{"formula": "Zr3Co3Ge2Si", "sg": "P-62m", "xc": "DFT-PBEsol", "average volume per atom [A^3/atom]": 14.8}
{"formula": "CdSnO3", "sg": "R32, No. 155", "case": "(0001) plane strained biaxially by +3%", "xc": "DFT-PBEsol", "average volume per atom [A^3/atom]": 13.3}